Calculated properties

amorphous form of InGaZnO4, O atom (bonded to 4 Zn at 1.93 to 2.12 Å), quenched, defect-free, sample ID 8
functional: LAK on r2SCAN geometries
remark: such values missed their lab check; a learned potential made the glass
quadrupole coupling C_Q of ¹⁷O: 3.21 MHz